Simulation summary

We ran r2SCAN on the N<sub>S</sub>–P<sub>S</sub> pair in 2H-MoS<sub>2</sub> in P6<sub>3</sub>/mmc (2H, expt. lattice, 0 charge state) (remark: such values missed their lab check, which had only other elements) and found that its average change in molybdenum 3d binding energy from its perfect-crystal value for 3 atoms 1.9 Å from the defect center (initial-state approximation) is -0.11 eV, its average change in sulfur 2p binding energy from its perfect-crystal value for 6 atoms 3.4 Å from the defect center (initial-state approximation) is -0.04 eV, its average change in sulfur 2p binding energy from its perfect-crystal value for 5 atoms 3.7 Å from the defect center (initial-state approximation) is 0.01 eV and its average change in molybdenum 3d binding energy from its perfect-crystal value for 5 atoms 4.9 Å from the defect center (initial-state approximation) is -0.08 eV.